formula  system  functional  E_vac − E_VBM [eV]
platinum(IV) oxide  two-dimensional (2D) nanosheet  rVV10  6.97